First-principles data

At the r2SCAN+rVV10 level, the added Ni atom (originally bonded to 4 Cl) carrying 1 C2H5 (the surface has 1 Cl fewer) on NiCl2(10-14) with one added NiCl2 unit (1.44 nm² cell) shows a Ni Bader charge of 0.64 e, a summed ligand Bader charge of 0.04 e, an outward atomic displacement of Ni of 0.51 angstrom, a length of the shortest bond between Ni and a surface atom of 2.14 angstrom and a residual coordination number of the Ni atom to the surface of 2.